First-principles data

- substitutional P on Ge site 7 (3 Ti, 1 Ge and 2 Si neighbors) in plane 1 of the amorphous Ti₀.₅₀(Si,Ge)0.50/Si₀.₅Ge₀.₅ contact (wide sample 2): HSE06 + spin-orbit coupling ΔE_seg (bulk reference) -1.15 eV, change in electron Schottky barrier height -0.041 eV
- sample 3 of the contact of amorphous Ti₀.₃₃Si₀.₆₇ on silicon with Si replaced by P at plane 3, site 1 (4 Si neighbours): r2SCAN (VASP, relaxed) ΔE_seg (bulk reference) -0.44 eV, change in electron Schottky barrier height -0.750 eV, ΔV on dopant incorporation -2.24 Å³
- B for Si in the film (site 3, with 2 Ti and 4 Si as neighbours) at a contact of amorphous Ti0.33Si0.67 on Si, sample 3: HSE06 + spin-orbit coupling ΔE_seg (bulk reference) -0.57 eV, change in electron Schottky barrier height 0.01 eV